[DFT (PBE)] YCo6Ni6B6 (space group R-3m): lattice constant a = 9.419 Å, lattice constant c = 7.356 Å
[rigid-ion Morse (force field)] cubic TiSrO3 (space group Pm-3m), +1% [001] uniaxial strain: lowest optical phonon at the zone centre (negative if imaginary) = 166.9 cm⁻¹